| Crystal | Space group | System | Method | Remark | Result |
|---|---|---|---|---|---|
| otherwise adsorbate-free Ge(001)-(2×1) | - | reaction SiH2Cl* → SiH2* + Cl* (decomposition of an adsorbed fragment; the group's Cl moves to a surface Ge atom that is three or more bonds from its site, and its Si atom bonds to a surface Ge atom that is two bonds from its site) at the two atoms of one dimer (Ge-SiH2Cl and Ge-Cl), 2.56 nm² simulation cell | RPBE//r2SCAN+rVV10 | r2SCAN+rVV10 missed its lab check on barriers; a higher saddle may lie on the way; a state with two lone dangling bonds may have a lower, spin-polarized form; other bonds change too | ΔE‡ 1.45 eV; energy barrier of the reverse step 0.65 eV |
| an isolated pair of neutral Se and Rh atoms | - | lowest electronic state found, classical scattering by the repulsive part of the potential, by centre-of-mass energy | scalar-relativistic CCSD(T) | not checked against measurements | σm at 100 eV 4.41 Å²; σm at 300 eV 2.90 Å²; σm at 1000 eV 1.59 Å²; σm at 3000 eV 0.837 Å² |
| Br-covered Mo(110) (3.6 Br atoms per nm² on the terrace) | - | etch step *MoBr + *Br → MoBr2(g) (the Mo is an adatom, and takes Br from the terrace), in-plane supercell area: 1.12 nm2 | r2SCAN+rVV10 | - | ΔE_ZPE for the activation barrier -0.01 eV |
| hexagonal tungsten carbide WC | P-6m2, #187 | unsupported (10-10) film with a thickness of 0.51 nm, made, asymmetric slab of 4 atomic layers, C-terminated top surface, T = 300 K, transport along [0001] | RPBE on rescaled r2SCAN geometries | not checked against measurements; functionals differ widely on its moments | conductance per unit width in the ballistic limit 8.23 G₀/nm; Sharvin conductance per unit cross section GSh/A 1.25 ×10¹⁵ S/m²; area-normalized ballistic conductance relative to bulk 5.48; electrical conductivity normalized to the bulk value for the same constant relaxation time 3.66; relative contribution of the majority spin channel to the total ballistic conductance 45 % |